- hydrogen-terminated 4H-SiC(0001) with one Si-H bond per top-layer Si atom, etch step (*C)3Si• + PF5(g) → (*C)3SiF + PF4(g) (the dangling bond taking F from PF5), 0.98 nm² cell: r²SCAN+rVV10 (remark: on the hexagonally stacked one of this polytype's two terraces) Si-F distance at the transition state (a bond that the reaction forms) 2.27 Å, F-P distance at the transition state (a bond that the reaction breaks) 1.71 Å, lower bound on the transition state's imaginary frequency 375 cm-1
- Si(100)-(2×1), with one H on each dimer atom, etch step (*Si)2(*SiH)Si• + PF5(g) → (*Si)2(*SiH)SiF + PF4(g) (the dangling bond taking F from PF5), 1.18 nm² cell: r²SCAN+rVV10 (remark: other bonds change too) Si-F distance at the transition state (a bond that the reaction forms) 2.01 Å, F-P distance at the transition state (a bond that the reaction breaks) 1.90 Å, lower bound on the transition state's imaginary frequency 224 cm-1